First-principles data

Cu3RbTeSe in P3m1 by r2SCAN -> hole conductivity effective mass (directional harmonic mean) 0.529 m₀
TiAl2SrO6 in R-3 by mTASK (remark: doubtful) -> hole conductivity effective mass (directional harmonic mean) 1.040 m₀